formula, space group, system, method, remark, result
FeTa4P, "P4/mcc, no. 124", "neutral Fe_Ta center, 24-atom supercell, referenced to the pure elements", r²SCAN, doubtful, formation energy 1.19 eV
PdNaO6I, "P312, no. 149", "(11-20) surface, slab thickness = 10.3 Å", GGA-PBEsol, -, γ_surf 1.41 J/m²
trigonal Na3InCl6, P-31c, -, r²SCAN, -, volume per atom 25.6 Å^3/atom
TaSr4SbN2O6, "Amm2, no. 38", -, PBE0-1/3, -, computed band gap 5.43 eV
TiHfS2Se2, "P2/m, no. 10", -, HSE06+D3(BJ), -, computed band gap 0.69 eV
Ni5Sc4Sr, "P4/mmm, no. 123", -, MACE-MPA-0 (machine-learned potential), without LO-TO splitting, highest-frequency Γ mode without LO–TO splitting 233 cm^-1
AgSe2O5, P-1, "neutral Cu interstitial, 32-atom cell", TM, doubtful: a label or description may not fit the structure that was computed, total spin moment per cell 0.140 Bohr magnetons; maximum atom-resolved spin moment 0.045 Bohr magnetons
PtK2As2, "Cmcm, no. 63", "(100) surface, slab thickness = 12.6 Å", LDA, -, electron affinity 2.01 eV
Nb5Ta4Hf, "P4/mmm, no. 123", "(110) surface, slab thickness = 9.3 Å", GGA-PBEsol, -, workfunction 4.68 eV
tetragonal TlS, "I4/mcm, no. 140", "(100) surface, slab thickness = 7.7 Å", SevenNet-l3i5 (machine-learned potential), -, γ_surf 0.11 J/m²
NiRh3, "I4/mmm, no. 139", -, PET-OMat-S (machine-learned potential), -, heat of formation 0.02 eV per atom
Sc2Te3, "Immm, no. 71", -, PET-OMAD-S+D3(BJ) (machine-learned potential), -, heat of formation -1.19 eV per atom
GaScY2N4, "C2/m, no. 12", "neutral Y_Sc center, 32-atom supercell, referenced to the pure elements", GGA-PBEsol, -, formation energy 0.71 eV
Pt3Ti4, "R-3, no. 148", -, WC, -, mean density of states in a window of roughly ±0.4 eV centred on E_F 1.048 states/eV per atom
GaAg2MgF7 weberite, -, "Br_F center (next to 1 Ga), substituted fraction x = 1/28", r2SCAN+D4, -, computed widest band gap in the vicinity of the Fermi level 2.076 eV; computed highest occupied to lowest unoccupied eigenvalue gap 2.076 eV
PdZr2Se6, "C2/m, no. 12", -, PET-OMAD-S (machine-learned potential), -, volume per atom 21.0 Å^3/atom
chalcopyrite MgSiAs2, I-42d, -, HSE, -, volume per atom 23.3 Å^3/atom
CsHSe, "P-1, no. 2", "neutral H_i center, 36-atom supercell, referenced to the pure elements", HSE, doubtful: it includes the strain energy of another functional's geometry, formation energy 1.55 eV
Pd4Si, -, "(101) film, about 9 Å thick, with Ag for the outermost Pd", GGA-PBEsol, -, average nearest-neighbor distance ⟨d_NN⟩ 2.383 Å; thickness between the outermost atoms 8.076 Å; distance from a substituted site to the nearest host atom in the film 2.524 Å
Na2RbP, "Pmmn, no. 59", -, GGA-PBEsol, -, volume per atom 29.3 Å^3/atom
V2Ga, -, "(110) film, about 11 Å thick, with Ge for the outermost Ga", PBEsol+DMFT, -, maximum PM-phase persistent d-shell moment 0.875 Bohr magnetons; largest unscreened (instantaneous) d-shell local moment 2.099 Bohr magnetons; m*/m_band 1.790
Gd4Rb3CsSe8, "R-3m, no. 166", -, GGA-PBEsol, -, B_0 38 GPa
Al7Cu2Y2Ca, "R-3m, no. 166", -, r²SCAN, -, mean density of states in a window of roughly ±0.4 eV centred on E_F 0.364 states/eV per atom
MoSnSe4, "Cm, no. 8", -, rVV10, -, mean density of states in a window of roughly ±0.2 eV centred on E_F 0.496 states/eV per atom
BaSbO2Cl, "Cmcm, no. 63", "(100) surface, slab thickness = 11.6 Å", r2SCAN+D3(BJ), -, γ_surf 0.98 J/m²
DySe, -, "(001) film, about 12 Å thick", GGA-PBEsol, -, magnetic moment per atom 2.21 Bohr magnetons per atom
Zn8SeTe7, Cm, "neutral Zn vacancy (site 4 of 6), 32-atom cell, from the pure elements", SevenNet-0+D3(BJ) (machine-learned potential), -, formation energy 1.49 eV
CuMgP, "F-43m, no. 216", "(110) surface, slab thickness = 10.2 Å", HSE, -, γ_surf 0.79 J/m²
Mg2Cd3SSe4, Cm, "neutral Se vacancy (site 2 of 4), 30-atom cell, from the pure elements", HSE, doubtful: it includes the strain energy of another functional's geometry, formation energy 3.01 eV
NiSeS, "R-3m, no. 166", "nanosheet, thickness 1 layer", HSE06+D3(BJ), -, computed band gap 0.00 eV
InGa3AsSb3, R3m, "neutral In-on-Sb antisite (next to 3 Ga and 1 In), 32-atom cell, from the pure elements", GGA-PBEsol, -, formation energy 1.18 eV
Sn5Cu6Au, "Pm, no. 6", "In_Sn center (site 4 of 5), substituted fraction x = 1/10", HSE, -, mean density of states in a window of roughly ±0.4 eV centred on E_F 0.308 states/eV per atom